* orthorhombic CNb₃(021) surface [Pmmn]: r2SCAN surface energy 2.54 J/m²